Q: What does rev-vdW-DF2 give for Cr adatom on θ-TaN(0001) with 1 ML NH at the next N sites (remark: an idealized termination)?
A: The shortest adatom–N bond length at the global-minimum site is 1.88 Å, the vertical adatom height in the most favourable adsorption site, referenced to the clean surface's outermost atom is -0.09 Å, the Bader charge at the lowest-energy site is 1.02 e and the absolute Hirshfeld spin moment of the adatom at its most stable site is 2.72 μB.